Computed values

[PBEsol] CdZnSeTe (space group Pmm2): lowest zone-centre optic mode frequency (negative when imaginary) = 45.36 cm-1
[PBEsol] rhombohedral TiSiC2 (space group R3m), [0001] axis strained uniaxially by -0.8%: lowest zone-centre optic mode frequency (negative when imaginary) = 165.6 cm-1
[PET-OMat-S (machine-learned potential)] monoclinic PdP2 (space group C2/c), (001) plane strained biaxially by +1.5%, remaining dimensions unchanged: lowest zone-centre optic mode frequency (negative when imaginary) = 124.1 cm-1
[PBE+D3] trigonal GeSSe (space group P3m1), -1.6% equibiaxial strain in (0001): lowest zone-centre optic mode frequency (negative when imaginary) = 110.7 cm-1
[PET-OMat-S (machine-learned potential)] orthorhombic Hf2GeNbO8 (space group Pmm2): lowest zone-centre optic mode frequency (negative when imaginary) = -96.40 cm-1
[PET-MAD-S 1.6 (machine-learned potential)] trigonal CuInSe2 (space group P3m1), +1% equibiaxial strain in (0001): lowest zone-centre optic mode frequency (negative when imaginary) = 33.57 cm-1
[PBE] Zn2NBr, ultrathin sheet, +2% in-plane biaxial strain: lowest zone-centre optic mode frequency (negative when imaginary) = 70.02 cm-1
[PBEsol] YSc3GaN5 (space group I4mm): lowest zone-centre optic mode frequency (negative when imaginary) = -143.9 cm-1
[PBE] hexagonal diamond Si, ε = +2.4% along [1-100], all other strain components zero: lowest zone-centre optic mode frequency (negative when imaginary) = 102.7 cm-1
[MACE-MPA-0 (machine-learned potential)] hexagonal Sc2Ru2AsP (space group P-6): lowest zone-centre optic mode frequency (negative when imaginary) = -51.64 cm-1
[CHGNet 0.3.0 (machine-learned potential)] c-BN, -1% equibiaxial strain in (001): lowest zone-centre optic mode frequency (negative when imaginary) = 795.9 cm-1
[MACE-MPA-0 (machine-learned potential)] NaBaCeAsO6 (space group F-43m): lowest zone-centre optic mode frequency (negative when imaginary) = 13.02 cm-1
[MACE-MPA-0+D3(BJ) (machine-learned potential)] PbGeSi2O8 (space group C2): lowest zone-centre optic mode frequency (negative when imaginary) = 69.75 cm-1
[PBE] Sc2PtZn (space group Fm-3m): lowest zone-centre optic mode frequency (negative when imaginary) = 68.20 cm-1
[SevenNet-0 (machine-learned potential)] orthorhombic Zr2SnSiO8 (space group Pmmm): lowest zone-centre optic mode frequency (negative when imaginary) = -197.9 cm-1
[PET-OMAD-S (machine-learned potential)] rhombohedral ZnSiN2 (space group R3m), (0001) plane strained biaxially by +1.6%, remaining dimensions unchanged: lowest zone-centre optic mode frequency (negative when imaginary) = 178.5 cm-1
[PBE] rhombohedral In2PSb (space group R3m): lowest zone-centre optic mode frequency (negative when imaginary) = 40.60 cm-1
[PBE+D3(BJ)] beta-GaSe, +1.6% equibiaxial strain in (0001): lowest zone-centre optic mode frequency (negative when imaginary) = 15.73 cm-1
[LDA] PbSe, ultrathin sheet, +1% in-plane biaxial strain: lowest zone-centre optic mode frequency (negative when imaginary) = 11.82 cm-1
[PET-OMat-S (machine-learned potential)] orthorhombic Al4P2AsSb (space group Pmm2), -1% equibiaxial strain in (010): lowest zone-centre optic mode frequency (negative when imaginary) = 69.55 cm-1
[CHGNet 0.3.0 (machine-learned potential)] cubic Ba2RuTaO6 (space group Fm-3m): lowest zone-centre optic mode frequency (negative when imaginary) = -35.04 cm-1
[PET-OMat-S (machine-learned potential)] orthorhombic InAlPSb (space group Pmm2), +1% equibiaxial strain in (001): lowest zone-centre optic mode frequency (negative when imaginary) = 66.55 cm-1
[PET-OMat-S (machine-learned potential)] monoclinic In4SbAlAs5P (space group Cm): lowest zone-centre optic mode frequency (negative when imaginary) = 36.23 cm-1
[SevenNet-l3i5 (machine-learned potential)] orthorhombic Hg3Se2Te (space group Imm2): lowest zone-centre optic mode frequency (negative when imaginary) = 21.12 cm-1
[MACE-MPA-0 (machine-learned potential)] tetragonal In6ScBN8 (space group P-42m): lowest zone-centre optic mode frequency (negative when imaginary) = 85.58 cm-1
[PBE] orthorhombic Ga2AlAs3 (space group Imm2), [010] axis strained uniaxially by -0.8%: lowest zone-centre optic mode frequency (negative when imaginary) = 74.13 cm-1
[PBEsol] rhombohedral RbLuSe2 (space group R-3m), [0001] axis strained uniaxially by -1.5%: lowest zone-centre optic mode frequency (negative when imaginary) = 59.91 cm-1
[PBE] hexagonal BaS (space group P63/mmc), [1-100] axis strained uniaxially by +2.4%: lowest zone-centre optic mode frequency (negative when imaginary) = 44.25 cm-1
[PBE+D3(BJ)] 2H-PbI2 (space group P-3m1), -3.6% equibiaxial strain in (0001): lowest zone-centre optic mode frequency (negative when imaginary) = 65.97 cm-1, ⟨ε∞⟩ = 6.435, isotropically averaged refractive index n(λ → ∞) = 2.537 [observed: unstrained PbI2 (P-3m1): electronic permittivity = 5.9 (along c, infrared reflectivity), refractive index = 2.7]
[PET-OMAD-S+D3(BJ) (machine-learned potential)] CuPt-ordered Ga2PAs (space group R3m), fixed Al2PAs cell: lowest zone-centre optic mode frequency (negative when imaginary) = 61.89 cm-1
[BLYP+D3] tetragonal ZnSnSb2 (space group I-42d), [001] axis strained uniaxially by +0.8% (remark: doubtful: the differences between the cells may be largely numerical noise or rounding): lowest zone-centre optic mode frequency (negative when imaginary) = 47.40 cm-1
[PBEsol] hcp Li (space group P63/mmc), (11-20) plane strained biaxially by +3.6%, remaining dimensions unchanged: lowest zone-centre optic mode frequency (negative when imaginary) = 105.2 cm-1